First-principles data

Calculations on Ba1 Na2 O2 (P-3m1) (ion: Na, by: vacancy, directions: 1) with a search for hops corrected in HSE06 (with a learned potential, which alone relaxed some or all structures) yield a migration barrier for Na by vacancies along the easiest path, by HSE06 of 0.17 eV.